compound, space group, method, result
O3-NaScO2, R-3m, r2SCAN, theoretical density 3.57 g/cm3; E_hull (compound itself excluded from the hull) -195 meV atom⁻¹; atomization energy per atom 5.81 eV per atom
BiPd2Te3, P3m1, r²SCAN+rVV10, "highest Drude plasma frequency along any direction 5.07 eV; mean plasma frequency ω_p,∥ parallel to the layers 5.07 eV"